Within DFT-r2SCAN, H_i in cubic boron arsenide (F-43m) (charge -1, C3v symmetry) is found to have a length of the H–B bond at the defect center in a supercell of 64 lattice sites with single-k-point sampling of 1.202 Å and a net spin magnetic moment of 0 μ_B.